Calculated properties

compound & symmetry & system & method & outer atoms move out from slab middle (Ba) [Å] & outer atoms move out from slab middle (O) [Å] \\
\hline
monoclinic Ba₅Nb₂O₁₁ & No. 15 & (110)-oriented surface, terminated by a half layer of Ba₄O₂ over O & r2SCAN meta-GGA & -0.26 & -0.17 \\